Computed values

Crystal & Space group & System & Functional & Product ρλ of resistivity and mean free path (constant mean free path, along a) [×10⁻¹⁶ Ω m²] & Product ρλ of resistivity and mean free path (constant mean free path, along c) [×10⁻¹⁶ Ω m²] & Product ρλ of resistivity and mean free path (constant mean free path, from the conductivity's mean over directions) [×10⁻¹⁶ Ω m²] \\
\hline
Ba$_2$NiSi$_3$ & P-62m, no. 189 & r2SCAN-relaxed structure & hybrid DFT (HSE06) & 104 & 13.0 & 31.3 \\